- Sn3PbSeS3 [Amm2]: r²SCAN formation energy from the elements -0.48 eV atom⁻¹
- CsNaMgSe2 [I-4m2]: GGA-PBEsol formation energy from the elements -1.16 eV atom⁻¹
- MoS2 [P6_3mc]: HSE calculated band gap 0.00 eV
- NaK3Cs2H4F2 [C2]: WC (remark: doubtful: it includes the strain energy of another functional's geometry) formation energy from the elements -0.99 eV atom⁻¹
- Sn2CdSe2Te [P3m1], +3% (0001) biaxial strain, out-of-plane dimension fixed: HISS+SOC calculated smallest direct gap 0.593 eV, strain energy E_s 14.76 meV per atom, direction-averaged in-plane stress σ_ip (positive for tension) 2.620 GPa
- BiCaBaAsO6 [R3]: GGA-PBEsol orientationally averaged effective hole mass (harmonic average) 1.436 m_e, isotropic shear modulus μ (Hill approximation) 55.69 GPa, VRH Young's modulus 145.8 GPa, C11 219.5 GPa, C12 97.97 GPa, C13 77.83 GPa
- ZrNbN2 [P4/mmm], +1.12% shear strain between [110] and [001]: r²SCAN density of states N(E) averaged over approximately E_F ± 0.2 eV 0.442 states/eV per atom, Fermi velocity averaged over the Fermi surface 8.391 10⁵ m/s, strain energy E_s 0.434 meV per atom, shear stress 1.149 GPa
- IrRhZnAl [F-43m]: LDA (VWN) density of states N(E) averaged over approximately E_F ± 0.2 eV 0.255 states/eV per atom, Fermi velocity averaged over the Fermi surface 8.987 10⁵ m/s